DFT results

r²SCAN predicts that ZnHf5 (No. 123) has a computed E_gap of 0.0 eV. PBEsol+D3 predicts that SiGeO4 (Cc) (+0.8% biaxial strain in the (001) plane) has a computed E_gap of 4.7 eV. PET-OMat-S (machine-learned potential) predicts that GaNiRhSc (No. 216) (remark: without LO-TO splitting) has a highest optical phonon frequency at Γ of 255 1/cm. LDA gives PbZn3Se2Te2 (Amm2) (remark: doubtful: it includes the strain energy of another functional's geometry) a formation energy per atom of -0.4 eV per atom. r²SCAN predicts that ordered TaW0.5Mo0.5 (No. 225) has a N(E) within ~0.2 eV of E_F of 0.718 states/eV per atom and an average v_F of 6.757 10⁵ m/s. LDA predicts that Be2CaAs2 (No. 164) has a formation energy per atom of -0.7 eV per atom. SCAN gives ordered CdTe0.25Se0.75 (No. 221) a computed E_gap of 0.0 eV. vdW-DF2 predicts that Ba2HFBr2 (P-4m2) has an atomic volume of 27 Å³/atom. PBEsol gives Ga2Pt2LuSr (No. 164) a formation energy per atom of -0.9 eV per atom. r²SCAN predicts that ordered SrScIn0.25Ga0.75 (No. 107) has a formation energy per atom of -0.5 eV per atom. vdW-DF-cx gives GaIn2PdIr2 (No. 107) a N(E) within ~0.4 eV of E_F of 0.288 states/eV per atom. PBEsol predicts that AgAlSeS (No. 156) has a θ_D from elastic constants of 288.2 K.